According to DFT-LDA, Sn3Ge5 (P-43m) has a V/N of 25.9 A^3/atom.